{"formula": "Ni(CH3C(O)CC(CH3)O)(acac) adsorbed on Al/Ni-terminated NiAl(110)", "case": "acac: acetylacetonate", "xc": "rev-vdW-DF2", "shortest adsorbate-surface Ni-Ni bond length [Å]": 2.38, "d_min(Ni–Al), adsorbate Ni to surface Al [Å]": 2.40, "d_min(O–Al), adsorbate O to surface Al [Å]": 1.85, "d_min(C–Ni), adsorbate C to surface Ni [Å]": 1.99, "length of the longest C-C bond within the adsorbed species [Å]": 1.51, "longest Ni-O bond length in the adsorbate [Å]": 2.15}
{"formula": "Ni(C₂H₅)Cl adsorbed on the Ni(111) surface", "xc": "rev-vdW-DF2", "shortest adsorbate-surface Ni-Ni bond length [Å]": 2.30, "d_min(C–Ni), adsorbate C to surface Ni [Å]": 2.20, "d_min(Cl–Ni), adsorbate Cl to surface Ni [Å]": 2.27, "internal Ni-C bond length of the adsorbate [Å]": 1.93, "longest C-H bond length in the adsorbate [Å]": 1.13, "intramolecular C–C bond length of the adsorbed species [Å]": 1.53}
{"formula": "Ni(CH3N(CH3)CH2C(CH3)O)(dmap) adsorbed on Ni-terminated δ-Ni2Si(100) (axes b < a < c)", "case": "dmap: 1-dimethylamino-2-propoxide", "xc": "rev-vdW-DF2", "shortest adsorbate-surface Ni-Ni bond length [Å]": 2.36, "d_min(Ni–Si), adsorbate Ni to surface Si [Å]": 2.37, "d_min(O–Si), adsorbate O to surface Si [Å]": 1.77, "d_min(N–Ni), adsorbate N to surface Ni [Å]": 2.05, "d_min(C–Ni), adsorbate C to surface Ni [Å]": 2.07, "d_min(O–Ni), adsorbate O to surface Ni [Å]": 1.93}